Simulation summary

| compound | symmetry | theory | result | experimental value |
|---|---|---|---|---|
| TlSe | R-3m | rev-vdW-DF2 | enthalpy of formation -0.1 eV/atom | TlSe (I4/mcm): formation enthalpy -61.3 kJ/mol (298 K) |
| Al2GeTe | I-42d | HSE06+D3 | theoretical minimum direct energy gap 1.56 eV; ρ_calc 4.10 g/cm3 | - |